First-principles data

O₉P₂SiV in P4/ncc / r²SCAN+U / F_vib(50 K): 101 meV per atom / F_vib(100 K): 100 meV per atom / F_vib(200 K): 93 meV per atom / F_vib(298 K): 81 meV per atom / F_vib(600 K): 14 meV per atom / F_vib(1000 K): -126 meV per atom
C-type O₇Si₂Tm₂ / r²SCAN / F_vib(50 K): 84 meV per atom / F_vib(100 K): 82 meV per atom / F_vib(200 K): 74 meV per atom / F_vib(298 K): 59 meV per atom / F_vib(600 K): -19 meV per atom / F_vib(1000 K): -174 meV per atom
FrLiPo in P4/nmm / r²SCAN+rVV10 / F_vib(50 K): 18 meV per atom / F_vib(100 K): 8 meV per atom / F_vib(200 K): -26 meV per atom / F_vib(298 K): -71 meV per atom / F_vib(600 K): -255 meV per atom / F_vib(1000 K): -558 meV per atom
LiTl2CuSe4 in I-4 / r²SCAN+rVV10 / F_vib(50 K): 26 meV per atom / F_vib(100 K): 19 meV per atom / F_vib(200 K): -7 meV per atom / F_vib(298 K): -44 meV per atom / F_vib(600 K): -201 meV per atom / F_vib(1000 K): -468 meV per atom